C interstitial (C_i) near the interface, nitrided SiO2 on 4H-SiC polar faces (1.8 Å into the amorphous SiO2 from interface 1, the Si face, (0001), of 4H-SiC against nitrided SiO2, bonded to 1 C + 1 H at charge +2, bonded to 1 C + 2 Si at charge -2, Fermi level at the VBM of 4H-SiC, against graphite) was studied in HISS (remark: one site in one model; the defect moves or rebonds away from this site; not checked against measurements), where its formation energy (charge +1) equals -0.67 eV and its formation energy (charge 0) equals 0.08 eV.
Ru(CH3)Cl3(ads) on RuAl(110) with Al/Ru termination was studied in RPBE//rev-vdW-DF2 (remark: the same calculation in rev-vdW-DF2 missed its lab check), where its formation energy (against Ru(s), CH4(g), HCl(g) and H2(g)) equals -0.74 eV.
Within optB88-vdW//rev-vdW-DF2, CH3CCHC_ads on rhodium (100) (remark: the same calculation in rev-vdW-DF2 missed its lab check) is found to have a formation energy (against CH4(g) and H2(g)) of 3.43 eV.
Within rev-vdW-DF2, CH3CHC adsorbed on Al/Cu-terminated θ-CuAl2 (101) slab (remark: this method missed its lab check) is found to have a formation energy (against CH4(g) and H2(g)) of 3.21 eV.
near-interface As_Ga in the pseudomorphic In0.5Ga0.5As/InP(001) heterostructure (2.3 Å into the In0.5Ga0.5As from interface 1, at a site bonded to 4 As, Fermi level at the VBM of In0.5Ga0.5As, against grey As and α-Ga) was studied in HISS (remark: one site in one model; a hybrid's energy for a metal is a doubtful reference; not checked against measurements), where its formation energy (charge +2) equals 1.56 eV, its formation energy (charge +1) equals 1.87 eV and its formation energy (charge 0) equals 2.51 eV.
oxygen interstitial (O_i) in amorphous In2O3 (site hosting a peroxo group at defect charge 0, each O bound to two In (2.12, 2.20 Å for one and 2.17, 2.21 Å for the other), Fermi level at the bottom of the conduction band, with respect to 1/2 O2) was studied in hybrid DFT (HSE06) (remark: a learned potential made the glass; not checked against measurements, and a related check on crystals missed; a single hole may be bound too weakly; one site in one model; includes a lasting rearrangement of the glass), where its formation energy (charge -1) equals 0.73 eV.
Within r2SCAN+rVV10//rev-vdW-DF2, adsorbed atomic H on Si-terminated tetragonal-phase WSi2(112) precovered with 7.2 × 10¹⁴ Si atoms/cm² (1.24 nm² surface supercell) (remark: the same calculation in rev-vdW-DF2 missed its lab check on clean surfaces; the surface itself rearranges; an adsorbed state may be short-lived) is found to have a formation energy (against H2(g)) of -0.58 eV and a change in adsorption energy from the clean surface (positive if weaker) of 0.11 eV.
HCO/Ir(211) with 1.6 acac nm⁻² preadsorbed (1.82 nm² cell, acac: acetylacetonate) was studied in r2SCAN+rVV10//rev-vdW-DF2 (remark: the same calculation in rev-vdW-DF2 missed its lab check on clean surfaces; the layer has a lower arrangement that the search missed; the search may have missed a lower arrangement of the layer), where its formation energy (against CH4(g), H2O(g) and H2(g)) equals 0.75 eV.
Within hybrid DFT (HSE06), O interstitial near the amorphous Al2O3/amorphous InGaZn4O7 interface (6.7 Å into the amorphous InGaZn4O7 from interface 1, bonded to 2 O at charge +2, bonded to 1 Ga + 1 In + 2 Zn at charge -2, Fermi level at the VBM of amorphous InGaZn4O7, against O2 molecules) (remark: one site in one model; not checked against measurements) is found to have a formation energy (charge +2) of -1.06 eV, a formation energy (charge +1) of -0.15 eV, a formation energy (charge 0) of 0.69 eV, a formation energy (charge -1) of 2.78 eV and a formation energy (charge -2) of 3.77 eV.
CH3C(C)O_ads on platinum (111) was studied in rev-vdW-DF2 (remark: this method missed its lab check), where its formation energy (against CH4(g), H2O(g) and H2(g)) equals 3.03 eV.
interstitial O near the interface of Al2O3 on Ga-terminated GaAs(001) (8.1 Å into the GaAs from interface 2, the lower cation-terminated (001) face of GaAs against Al2O3, bonded to 1 As + 1 Ga at charge 0, bonded to 4 Ga at charge -2, Fermi level at the VBM of GaAs, against O2 molecules) was studied in hybrid DFT (HSE06) (remark: one site in one model; not checked against measurements), where its formation energy (charge 0) equals -0.79 eV, its formation energy (charge -1) equals 1.43 eV and its formation energy (charge -2) equals 1.64 eV.
Within DFT (r2SCAN), Ga_Si near the a-SiO2/a-InGaZnO4 interface (1.0 Å into the amorphous SiO2 from interface 2, at a site bonded to 4 O, Fermi level at the VBM of amorphous InGaZnO4, against α-Ga and Si) (remark: one site in one model; not checked against measurements) is found to have a formation energy (charge -1) of 4.96 eV.
Within RPBE//rev-vdW-DF2, CH2CHCH on Ni-terminated δ-Ni2Si(100) (b < a < c setting) with 11.5 Si nm⁻² preadsorbed (1.05 nm² surface supercell) (remark: the same calculation in rev-vdW-DF2 missed its lab check on clean surfaces; the surface itself rearranges) is found to have a formation energy (against CH4(g) and H2(g)) of 3.15 eV and a change in adsorption energy from the clean surface (positive if weaker) of -0.70 eV.
Within hybrid DFT (HSE06), N_O near the a-HfO2/a-In3GaZn2O8 interface (0.5 Å into the amorphous HfO2 from interface 1, at a site bonded to 2 Hf + 1 In + 1 Zn, Fermi level at the VBM of amorphous In3GaZn2O8, against N2 molecules and O2 molecules) (remark: one site in one model; includes a wider rearrangement of the stack; not checked against measurements) is found to have a formation energy (charge +1) of 3.41 eV.
Within RPBE//rev-vdW-DF2, NH2 adsorbed on (10-15)-oriented Ru precovered with ethylbenzene at 1.8 × 10¹⁴ molecules/cm² (1.69 nm² cell, PhEt: ethylbenzene) (remark: the same calculation in rev-vdW-DF2 missed its lab check on clean surfaces) is found to have a formation energy (against NH3(g) and H2(g)) of -0.59 eV.
Within RPBE//rev-vdW-DF2, CH3C(CH)OH adsorbed on Al/Cu-terminated η2-CuAl(001) (axes b < c < a) (remark: the same calculation in rev-vdW-DF2 missed its lab check; some starts fell apart, so it may be short-lived) is found to have a formation energy (against CH4(g), H2O(g) and H2(g)) of 3.55 eV.
Within HISS, a near-interfacial O_i defect in the a-Al2O3/single-layer MoS2 heterostructure (0.4 Å into the monolayer MoS2 from interface 1, bonded to 1 S at charge 0, bonded to 2 Al + 1 H at charge -2, Fermi level at the VBM of monolayer MoS2, against O2 molecules) (remark: one site in one model; includes a wider rearrangement of the stack; the defect moves or rebonds away from this site; not converged with the cell's size; not checked against measurements) is found to have a formation energy (charge 0) of -0.33 eV.
Sb on Si's site near the interface of pseudomorphic Si0.75Ge0.25 on Si(001) (2.1 Å into the Si0.75Ge0.25 from interface 1, at a site bonded to 4 Si, Fermi level at the VBM of Si0.75Ge0.25, against rhombohedral Sb and Si) was studied in DFT (r2SCAN) (remark: one site in one model; not checked against measurements), where its formation energy (charge +1) equals 0.60 eV.
Within HISS, V_As near the interface of Al2O3 with cation-terminated In0.5Ga0.5As(001) (4.9 Å into the In0.5Ga0.5As from interface 1, the upper cation-terminated (001) face of In0.5Ga0.5As against Al2O3, at a site bonded to 2 Ga + 2 In, Fermi level at the VBM of In0.5Ga0.5As, against grey As) (remark: one site in one model; not checked against measurements) is found to have a formation energy (charge -1) of 4.37 eV.
Within hybrid DFT (HSE06), an extra oxygen atom in an interstitial position near the (001) Si/SiO2 boundary (atomistic model 2) (0.0 Å into the Si from interface 1, bonded to 2 Si at charge 0, Fermi level at the VBM of Si, against O2 molecules) (remark: one site in one model; the defect moves or rebonds away from this site; not checked against measurements) is found to have a formation energy (charge 0) of -4.45 eV.
Within DFT (r2SCAN), V_Si near the SiO2/Si0.75Ge0.25(110) interface (Si0.75Ge0.25 pseudomorphic to Si) (distance 2.6 Å into Si0.75Ge0.25 from interface 2, 2 Ge + 2 Si coordinated site, EF at VBM of Si0.75Ge0.25, elemental Si reference) (remark: one site in one model; includes a wider rearrangement of the stack; not checked against measurements) is found to have a formation energy (charge 0) of 3.36 eV.
Co(CO) adsorbed on Al/Co-terminated CoAl(110) precovered with 6.6 Al(CH3) per nm² (0.91 nm² cell) was studied in rev-vdW-DF2 (remark: this method missed its lab check on clean surfaces), where its formation energy (against Co(s), CH4(g), H2O(g) and H2(g)) equals 0.68 eV and its change in adsorption energy from the clean surface (positive if weaker) equals -1.26 eV.
interstitial H near the interface of amorphous Al2O3 on amorphous InGa3Zn2O8 (6.4 Å into the amorphous InGa3Zn2O8 from interface 1, bonded to 1 O at charge +1, bonded to 2 Zn at charge -1, Fermi level at the VBM of amorphous InGa3Zn2O8, against H2 molecules) was studied in HISS (remark: one site in one model; its depth differs with its charge; not checked against measurements), where its formation energy (charge -1) equals 4.27 eV.
adsorbed CH3N(CH3)CH2CHNCH2 on Al-terminated NiAl(100) was studied in r2SCAN+rVV10//rev-vdW-DF2 (remark: the same calculation in rev-vdW-DF2 missed its lab check), where its formation energy (against CH4(g), NH3(g) and H2(g)) equals 3.67 eV.
Within HISS, self-trapped holes (a peroxide at charge +2) in amorphous Ga-Zn oxide (Ga:Zn = 1:1) (localized within a few Å of an O site at the valence band maximum, originally coordinated by one Ga (1.85 Å) and two Zn (1.92, 2.04 Å), Fermi level at the CBM, referenced to the defect-free film) (remark: a learned potential made the glass; not checked against measurements, and a related check on crystals missed; one site in one model) is found to have a formation energy (charge +2) of 4.96 eV.
the Al(CH<sub>3</sub>CH(CH<sub>2</sub>)CH<sub>3</sub>)3Cl surface species on the Al-terminated (10-11) facet of Ni<sub>2</sub>Al<sub>3</sub> was studied in rev-vdW-DF2 (remark: this method missed its lab check), where its formation energy (against Al(s), CH4(g), HCl(g) and H2(g)) equals 4.44 eV.
Within HISS, interstitial O near the interface of amorphous Al2O3 on amorphous In3GaZn2O8 (1.4 Å into the amorphous Al2O3 from interface 2, bonded to 1 Al + 2 O at charge +2, bonded to 3 Al + 1 In at charge -2, Fermi level at the VBM of amorphous In3GaZn2O8, against O2 molecules) (remark: one site in one model; not checked against measurements) is found to have a formation energy (charge +2) of 0.06 eV, a formation energy (charge +1) of 0.47 eV, a formation energy (charge 0) of 1.06 eV and a formation energy (charge -1) of 3.20 eV.
Within DFT (r2SCAN), the oxygen vacancy near the interface between HfO2 and Ga-terminated GaAs(001) (3.5 Å into the amorphous HfO2 from interface 2, the lower cation-terminated (001) face of GaAs against HfO2, at a site bonded to 2 Hf, Fermi level at the VBM of GaAs, against O2 molecules) (remark: one site in one model; includes a wider rearrangement of the stack; the defect moves or rebonds away from this site; a lower structure may be missing; not checked against measurements) is found to have a formation energy (charge +2) of 2.43 eV.
Within RPBE//rev-vdW-DF2, SiH3SiH2 adsorbed on Mo(321) precovered with 7.2 Cl per nm² (1.11 nm² cell) (remark: the same calculation in rev-vdW-DF2 missed its lab check on clean surfaces; the layer rearranges into a higher form than its reference, and a lower one may exist; an adsorbate has partly split; an adsorbed state may be short-lived) is found to have a formation energy (against SiH4(g) and H2(g)) of -0.05 eV and a change in adsorption energy from the clean surface (positive if weaker) of 2.43 eV.
Within rev-vdW-DF2, SiFN(CH3)2(ads) on Ti5Si3(0001) with Si/Ti termination (remark: this method missed its lab check; the program warned about an electronic state) is found to have a formation energy (against CH4(g), NH3(g), SiH4(g), HF(g) and H2(g)) of -1.87 eV.
adsorbed Al(CH3)2 on the aluminum-terminated (110) surface of Al3Ti already bearing 8.6 CH3 per square nanometer (1.4 nm² surface supercell) was studied in optB88-vdW//rev-vdW-DF2 (remark: the same calculation in rev-vdW-DF2 missed its lab check on clean surfaces; the layer rearranges into a lower form than its reference; an adsorbed state may be short-lived; the layer is metastable), where its formation energy (against Al(s), CH4(g) and H2(g)) equals 3.20 eV and its change in adsorption energy from the clean surface (positive if weaker) equals 2.86 eV.
Within DFT (r2SCAN), Si substituting for Ga near the Si3N4/Al0.25Ga0.75N interfaces on both polar faces (5.8 Å into the Al0.25Ga0.75N from interface 1, the metal face, (0001), of Al0.25Ga0.75N against Si3N4, at a site bonded to 4 N, Fermi level at the VBM of Al0.25Ga0.75N, against Si and α-Ga) (remark: one site in one model; not checked against measurements) is found to have a formation energy (charge +1) of -2.86 eV.